[GGA-PBEsol] VSn3O8 (P2, No. 3): mass density = 6.495 g/cm3, average nearest-neighbor distance ⟨dNN⟩ = 1.974 Å, lattice parameter a = 4.668 Å, cell length b = 5.683 Å, c-axis lattice parameter = 5.158 Å, conventional unit-cell parameter β = 91.07 degrees